Task: estimate the GGA-PBEsol result for LiAl5S4Se4 in P-42m.
Answer: orientationally averaged effective hole mass (harmonic average) 1.352 m0

Task: estimate the GGA-PBEsol result for Ca₂MgV₂O₈ in R-3m (remark: doubtful).
Answer: orientationally averaged effective hole mass (harmonic average) 1.782 m0

Task: estimate the revTPSS result for TiSnO₄ in I4₁md.
Answer: orientationally averaged effective hole mass (harmonic average) 1.692 m0

Q: What does r²SCAN give for LaBiO₂Te in I4mm?
A: The orientationally averaged effective hole mass (harmonic average) is 0.604 m0.